According to r2SCAN, the Mg-decorated Σ13(431)/[-111] STGB in bcc-Mo (Mo-site substitution, solute areal density 0.99 nm⁻²) has a d_min(Mg-Mo) of 2.79 angstrom, a magnesium solute charge by Bader partitioning of 1.56 e and a segregation-induced normal expansion of the grain boundary, relative to the undecorated boundary of 0.01 angstrom.
At the PBEsol on HSE06 geometries level, a nickel-on-titanium substitution in antiferrodistortive TiSrO3 (charge -2, spin 1, about C4h symmetry, nucleus: O with 1 Ti at 1.82 Å, 1 Ni at 2.04 Å and 4 Sr at 2.70 to 2.76 Å, 2.04 Å from the atom with the most spin, mean of 6 alike) (remark: some of the distortion may be the host's own) shows a ¹⁷O hyperfine coupling (A_xx + A_yy + A_zz)/3 of -26.6 MHz, a ¹⁷O dipolar hyperfine coupling T (A∥ = a_iso + 2T) of -5.67 MHz, a ¹⁷O quadrupole coupling constant of -1.31 MHz and a net spin within the atom's Voronoi cell of 0.066 electrons.
According to r2SCAN on r2SCAN+rVV10 geometries, reacted Sn(NMe2)4 (split into C6H18N3Sn (on Ni and Si) and C2H6N (on Si)) on clean NiSi(010) surface (indexed in Pnma with b as the shortest axis) (adsorbed at an areal density of 0.44/nm²) (remark: the thin slab distorts; the surface is metastable, as it has a lower form; other products may be lower) has a post-adsorption work function φ of 3.79 eV.
According to PBEsol, polar orthorhombic (Pca21) ZrO2 with Ce on 6.25% of the cation sites (clamped to the polar phase's (001) plane at +3% biaxial strain, in its own lowest orientation, one quasi-random Zr30Ce2O64 cell) (remark: not checked against measurements) has a smallest pseudocubic lattice constant of 4.980 angstrom, a b_pc (a_pc ≤ b_pc ≤ c_pc) of 5.229 angstrom and a long-axis lattice parameter of the pseudocubic cell of 5.432 angstrom.
According to rev-vdW-DF2//r2SCAN+rVV10, the removal of one surface atom as IrF(g) on O-precovered Ir(111)-(2×2) (¼ ML, fcc hollows) after F uptake of 7.9 per nm² (1.02 nm^2 surface supercell) (remark: not checked against measurements; a rebuilt layer, which a real surface needn't reach; an upper bound) has a minimum removal energy over the sites sampled, any ligands coming from the surface of 7.25 eV.
At the r2SCAN level, rhombohedral (R3m) InGaZnO4 in which 1.56% of the O is replaced by I ([I] = 7.7×10²⁰ cm⁻³) (Ga/Zn layer-ordered crystal, charge-neutral dopants repeated periodically, Ga_1Zn_3-coordinated site, cell at the pristine-host r2SCAN lattice, spin-orbit omitted) (remark: the same calculation in HSE06 missed its lab check) shows a calculated ΔE_g (undoped host, same electron density, jellium background) of -0.001 eV, a blue shift of the absorption edge of the undoped host at the same electron concentration in jellium of 1.007 eV, an optical effective mass of the undoped host with the same number of electrons added in a jellium background of 0.390 mₑ and a Drude plasma frequency of the pristine host with the same electron concentration and a uniform compensating background of 1.65 eV.
According to transition-state theory with Eckart tunneling on r2SCAN-D4//ωB97X-D3(BJ), the gas-phase proton-transfer reaction PtHCl(CO)2 + H2 → PtH2(CO)2 + HCl (remark: the same calculation in ωB97M-V missed its lab check on rates) has a log10 of the high-pressure-limit rate constant (cm³ molecule⁻¹ s⁻¹) at 100 °C of -28.2, a log10 of the high-pressure-limit rate constant (cm³ molecule⁻¹ s⁻¹) at 200 °C of -24.8, a log10 of the high-pressure-limit rate constant (cm³ molecule⁻¹ s⁻¹) at 300 °C of -22.5 and a log10 of the high-pressure-limit rate constant (cm³ molecule⁻¹ s⁻¹) at 400 °C of -21.0.
According to HSE06 ΔSCF on r2SCAN+rVV10 geometries, a surface O atom (bonded to H and Hf, and to Ga of the adsorbate; 0.1 Å above the adsorbate-free surface's top heavy atom) beside the adsorbed product of the step O-GaEt2* + H2O → O-GaEt(OH)* + C2H6 (earlier: GaEt3 binds at O-H and loses Et as C2H6) on OH-terminated m-HfO2(-111) (terminal OH: 2.3 nm⁻², bridging OH: 2.3 nm⁻²) (adsorbed at an areal density of 0.76/nm²) (remark: its lab check passed, but had no case like this; the product may have lower forms) has an O 1s binding energy (referenced to the vacuum level of the adsorbate-free surface, calibrated to one measured line) of 537.37 eV and an O 1s binding energy shift relative to the substrate peak of 2.17 eV.
At the r2SCAN level, an O atom (bonded to 1 In, 1 Ga and 1 Zn; 3.91 Å from the defect) at an O vacancy holding one H (charge -1; as H on metal; the missing O was bonded to 2 Ga and 2 Zn; nearest metals Ga at 1.6 Å, Zn at 1.7 Å, Zn at 2.0 Å, Ga at 2.5 Å and Zn at 3.4 Å) in a-InGaZnO4 (cooling rate 3 K/ps) (remark: such values missed their lab check; a learned potential made the glass; it may ionize in a larger cell; metals trap two of the electrons, and in HSE06 such forms are almost never as stable as charge +1) shows a ¹⁷O C_Q of 4.92 MHz and a η_Q of 0.66.
According to HSE06//r2SCAN+rVV10, originally adsorbate-free Si(100) with buckled dimer rows in p(2×2) order, with 1.7 I nm⁻² added by adsorption (1.18 nm^2 surface supercell) (remark: r2SCAN+rVV10 missed its lab check on level shifts) has a change in the vacuum level from the unmodified surface, with potentials aligned deep in the slab of 0.15 eV.
According to DD-PBE0, fluorine incorporated in place of oxygen in the amorphous In2O3 network (at an O site with original In–O bond lengths of 2.12, 2.12, 2.18 and 2.25 Å) (remark: a learned potential made the glass; not checked against measurements; one site in one model; one of its charges may have a lower form; the ion has left its site, so it's more like an interstitial near a neutral vacancy) has an E_CBM - E(1+/1−) of -1.32 eV.
At the r2SCAN on r2SCAN+rVV10 geometries level, one Xe atom in a-SiBCN containing 8 at.% H (Si28B24N54C8H10 cell) (at one cell's bottleneck, in a ring of 5 Si, 4 B, 1 C and 8 N atoms, centred 1.65 Å from the nearest atom of the undisturbed glass, closest contact Xe to H 2.00 Å) (remark: not checked against measurements; the glass is a bond-switching model) shows a permeation energy barrier ΔE_perm (top of the easiest pathway through the glass, with the free gas as zero) of 2.34 eV and a diffusion barrier (highest point on the lowest-barrier path through the glass, relative to the lowest-energy site) of 2.12 eV.
According to RPBE//r2SCAN+rVV10, the reaction Ga(C2H5)3(g) → Ga(C2H5)2* + C2H5* (dissociative adsorption; Ga(C2H5)2 goes to the In adatom and C2H5 to the In rest atom) at an adatom and the nearest rest atom (bare In and bare In) on clean InN(0001)-2×2 with In adatoms (1.30 nm² cell) (remark: r2SCAN+rVV10 missed its lab check on barriers; a barrierless path may exist; a lower path may exist) has a forward reaction barrier from the adsorbed state of 0.27 eV, a ΔE‡_rev of 0.35 eV and an E_a,overall (largest energy increase from any state to a later one) of 0.52 eV.
According to PBEsol, an anatase-type TiO2–ZrO2 superlattice with (001) stacking (cation planes alternating 5 then 1, zero-stress cell, C2, axes taken from the ideal anatase cell, a ≤ b) (remark: not checked against measurements; functionals disagree on whether it's polar; the cell is polar, so this may be a frozen ferroelectric's response) has a point-charge polarization with formal ionic charges of 2.2 μC/cm2.
At the r2SCAN+rVV10 level, the band of the Si-O stretch of O bonded to Hf and Si (mixed with the Hf-O stretch of O bonded to Hf and Si; one mode per cell) at the reacting site before the step O-HfCl3* + MeNH2 → O-HfCl2(NHMe)* + HCl (earlier: HfCl4 binds at O-H and loses Cl as HCl) on (101)-oriented alpha-cristobalite SiO2 with 4.9 Q3 Si-OH surface sites per nm² (supercell cross-section 1.6 nm²) (remark: not checked against measurements) shows an I_IR per cell (E ⊥ surface) of 380 km/mol.
At the PBEsol ΔSCF on r2SCAN+rVV10 geometries level, a surface O atom (bonded to 2 H and Zn; donating 2 H bonds to O; 0.6 Å above the adsorbate-free surface's top heavy atom) beside reacted iPrOH (split into C3H7O (on Zn) and H (on O)) on hydroxylated (0001) surface of wurtzite ZnO with 5.6 bridging OH groups per nm² (adsorbed at an areal density of 0.92/nm²) (remark: the slab has an unscreened polarization field; the slab's own field lowers the top's lines by roughly 0.2 eV against the substrate's; other products may be lower) shows an O 1s binding energy (referenced to the vacuum level of the adsorbate-free surface, calibrated to one measured line) of 535.46 eV and an O 1s binding energy shift relative to the substrate peak of 1.93 eV.
At the r2SCAN level, a Ga atom (bonded to 4 O; 3.67 Å from the defect) at an O vacancy holding one H (charge +1; as H on metal; the missing O was bonded to 1 In, 1 Ga and 1 Zn; nearest metals Zn at 1.9 Å, In at 2.2 Å, In at 3.0 Å, Zn at 3.1 Å and Zn at 3.1 Å) in amorphous phase of In-Ga-Zn-O with 2:1:3 cation stoichiometry (remark: not checked against measurements; a learned potential made the glass; includes a lasting rearrangement of the glass; without the cell's charged background, about 0.2 eV higher per unit of positive charge; with the core hole its sign may differ) shows an initial-state Ga 1s binding energy relative to the average for gallium in the defect-free film of 0.35 eV and a ΔE_B(Ga 1s, initial state) with respect to the same site in the defect-free cell of 0.48 eV.
At the G0W0@ωB97X-D3(BJ)//ωB97X-D3(BJ) level, gaseous GaCl(NH3) (name: amminechlorogallium) shows an ionization energy of occupied level 1, counted from the highest, degenerate levels grouped of 8.7 eV.
According to HSE06, N replacing O, with added H, close to the interface of the a-SiO2/a-InGaZnO4 heterostructure, model no. 2 (at a depth of 6.4 Å in amorphous InGaZnO4 from interface 1) (remark: one site in one model; its depth differs with its charge) has a total spin magnetization in charge state +5 of 1 Bohr magnetons and a maximum on-site spin moment from Hirshfeld partitioning, on N, charge state +5 of 0.60 Bohr magnetons.
According to HSE06 on r2SCAN geometries, an O atom (bonded to 2 Ga and 1 Zn; 3.68 Å from the defect) at interstitial H (charge +1; as a hydroxyl; nearest metals Ga at 2.4 Å, Ga at 2.4 Å, Ga at 2.4 Å, Ga at 2.5 Å and Ga at 2.9 Å) in Ga-Zn-O in the amorphous phase (Ga:Zn at. ratio 5:1) (remark: such values missed their lab check; a learned potential made the glass) has a ¹⁷O C_Q of 5.78 MHz.
At the LAK on r2SCAN geometries level, a Zn atom (bonded to 5 O; 3.86 Å from the defect) at an O vacancy with one H 2.5 Å away (charge -1; as H on metal; the missing O was bonded to 1 In and 3 Zn; the metals nearest to the vacant site are Zn at 1.5 Å, Zn at 1.7 Å, In at 2.1 Å, Zn at 2.1 Å and Zn at 3.1 Å) in In-Zn-O in the amorphous phase (In:Zn at. ratio 1:3) (remark: such values missed their lab check; a learned potential made the glass; it may ionize in a larger cell; metals trap two of the electrons, and in HSE06 such forms are almost never as stable as charge +1; the sign means little, as η is near 1) shows a nuclear quadrupole coupling constant C_Q of ⁶⁷Zn of 12.3 MHz.
At the r2SCAN+rVV10//rev-vdW-DF2 level, the reaction Co(iPr-dad)2(g) + Al(CH3CH(CH2)CH3)3(g) → CoAl(s) + 3 CH3C(CH2)CH3(g) + 4 CH3CCH(g) + 4 HCN(g) + 15/2 H2(g) (iPr-dad: 1,4-diisopropyl-1,4-diazabutadiene) (remark: this method missed its lab check, putting depositions too far uphill) shows a reaction energy from total electronic energies of 18.99 eV, a free energy change of the reaction at 200 °C, 1 bar of each gas of 4.63 eV, a free energy change of the reaction at 300 °C, 1 bar of each gas of 2.14 eV and a free energy change of the reaction at 400 °C, 1 bar of each gas of -0.36 eV.
According to HSE06, an aluminum-on-hafnium substitution paired with a titanium-on-hafnium substitution in ordered Hf0.5Zr0.5O2 (space group Pc) (ordered alloy, ground-state structure in each charge state) (remark: the supercell may bias an open shell's anisotropy; not checked against measurements) has a formation energy shift per percent of tensile biaxial (001) strain, q = -2, at E_F = E_V of -21 meV/% and a linear coefficient of E_f(ε) for uniaxial stress in the [100] direction, ε > 0 in tension, charge state -2, ε_F at the VBM of -17 meV/%.
According to HSE06, a tin-on-tellurium substitution in tellurantimony (Sb2Te3) (substitutional on Wyckoff letter c (multiplicity 6), antimony coordination number 3, mean neighbour distance 3.00 Å) has a minimum Sn–Sb interatomic distance in charge state 0 of 2.98 angstrom and an off-center displacement of Sn (charge state 0) of 0.48 angstrom.
At the HSE06 level, Cl on O's site next to interstitial F in monoclinic ZrO2 (space group P21/c) (charge +1, spin 1/2, on the O site with 3 Zr at a mean 2.09 Å, about C1 symmetry, nucleus: O with 3 Zr at 2.04 to 2.14 Å, 2.57 Å from the atom with the most spin) (remark: this charge is never the stable one) shows a ¹⁷O A-tensor eigenvalue of smallest magnitude of -1.87 MHz, a ¹⁷O principal hyperfine coupling constant (middle by magnitude) of -1.91 MHz, a ¹⁷O A-tensor eigenvalue of largest magnitude of -14.1 MHz and a core-polarization contribution to the ¹⁷O isotropic hyperfine coupling constant of 3.17 MHz.
According to r2SCAN molecular dynamics, the recoil ejection of As from the surface of bare In0.5Ga0.5As(110) (kick along the outward normal to the As atom, which has 2 As-Ga and 1 As-In bonds to the surface and lies 0.18 Å below the highest atom, 1.46 nm² cell at 0 K, one trajectory after a recoil of 7.593 eV) has a spin moment inside the atomic spheres of the arsenic at 13.38 fs of 0.00 Bohr magnetons, a spin moment inside the atomic spheres of the arsenic at 24.6 fs of 0.00 Bohr magnetons, a spin moment inside the atomic spheres of the arsenic at 40.1 fs of 0.31 Bohr magnetons, a spin moment inside the atomic spheres of the arsenic at 58.76 fs of 0.46 Bohr magnetons, a spin moment inside the atomic spheres of the arsenic at 80.89 fs of 0.99 Bohr magnetons and a spin moment inside the atomic spheres of the arsenic at 106.05 fs of 1.09 Bohr magnetons.
At the optB88-vdW//rev-vdW-DF2 level, SiCl4 adsorbed on Si-terminated IrSi(011) (axes b < a < c) with 7.6 Si per nm² adsorbed beforehand (cell cross-section 1.57 nm^2) (remark: the same calculation in rev-vdW-DF2 missed its lab check on clean surfaces) shows an energy of adsorption (negative = exothermic) of -0.53 eV and a change in E_ads with respect to the pristine surface (positive = less strongly bound) of 0.02 eV.
At the DD-r2SCAN level, a nitrogen-on-oxygen substitution in cassiterite (SnO2) (total magnetic moment 1 μB for q = +4 and 2 μB for q = +3, metastable configuration at q = +4) (remark: it has rearranged away from the named sites; the same atoms are lower as another defect; one charge is never the lowest (negative U); an unsure charge correction; from an extrapolated curve; such values missed their lab check) shows a lattice relaxation energy in charge state +4, starting from the relaxed structure of charge state +3 of 2.46 eV and a lattice relaxation energy in charge state +3, starting from the relaxed structure of charge state +4 of 4.63 eV.
At the HSE06 level, substitutional N on an O site with added H near the amorphous Al2O3/amorphous InGaZnO4 interface (at a depth of 6.5 Å in amorphous InGaZnO4 from interface 1) (remark: one site in one model; includes a wider rearrangement of the stack; its depth differs with its charge; not checked against measurements) shows an energy gain on capture of a free H atom (positive if bound) without change of the charge state +1 of 2.31 eV.
At the HSE06 + one-dimensional multiphonon theory level, Ti on Y's site in cubic Y2O3 (space group Ia-3) (on the Y site with 6 O neighbours at a mean 2.28 Å, net spin 1 μB at charge 0 and 2 μB at charge -1) (remark: other routes probably dominate; such values missed their lab check badly, and real capture can be far faster) shows a direct multiphonon electron capture cross-section at 300 K, charge state 0 of 1.3e-19 cm², a direct multiphonon electron capture cross-section at 150 K, charge state 0 of 6.7e-20 cm², a direct multiphonon electron capture cross-section at 450 K, charge state 0 of 2.5e-19 cm², a C_n (300 K, direct multiphonon capture, defect charge q = 0 before capture) of 2.1e-12 cm³/s and a thermal activation energy of σ_n near 300 K, electron capture at q = 0 of 0.04 eV.
At the transition-state theory with Eckart tunneling on ωB97M-V//ωB97X-D3(BJ) level, the gas-phase proton-transfer reaction Ir(OH)2F4 + H2O → Ir(OH)3F3 + HF (remark: this method missed its lab check on rates; strong spin-orbit coupling is left out) shows a log10 of the high-pressure-limit rate constant (cm³ molecule⁻¹ s⁻¹) at 100 °C of -31.6, a log10 of the high-pressure-limit rate constant (cm³ molecule⁻¹ s⁻¹) at 200 °C of -27.6, a log10 of the high-pressure-limit rate constant (cm³ molecule⁻¹ s⁻¹) at 300 °C of -24.9 and a log10 of the high-pressure-limit rate constant (cm³ molecule⁻¹ s⁻¹) at 400 °C of -23.1.
According to LAK on r2SCAN geometries, an H atom (of a hydroxyl; nearest O at 0.979 and 2.14 Å; its O has Ga at 1.90 Å (which has 4 O), In at 2.25 Å (6 O)) at interstitial H (charge -1; as a hydroxyl; nearest metals Ga at 2.5 Å, In at 2.6 Å, In at 2.6 Å, Ga at 2.6 Å and In at 3.1 Å) in amorphous phase of In-Ga-Zn-O with 3:1:1 cation stoichiometry (remark: such values missed their lab check, which had only other elements; a learned potential made the glass; metals trap two of the electrons, and in HSE06 such forms are almost never as stable as charge +1) has a ²H quadrupole coupling C_Q (eQV_zz/h) of 0.252 MHz and a η_Q of 0.07.